Calculated properties

formula & system & method & remark & C_Q(¹⁷O) [MHz] & electric field gradient asymmetry parameter \\
\hline
amorphous oxide of Ga and Zn in the atomic ratio 2:1 & O atom (neighbours Ga at 1.83 Å (which has 4 O), Zn at 1.89 Å (4 O), Zn at 1.90 Å (4 O); 2.83 Å from the defect) at an O vacancy holding one H (charge +1; as H on metal; the missing O was bonded to 2 Ga and 1 Zn; nearest metals Ga at 1.7 Å, Zn at 3.0 Å, Ga at 3.0 Å, Ga at 3.2 Å and Ga at 3.5 Å) & HSE06 on r2SCAN geometries & such values missed their lab check; a learned potential made the glass; includes a lasting rearrangement of the glass & 3.60 & 0.85 \\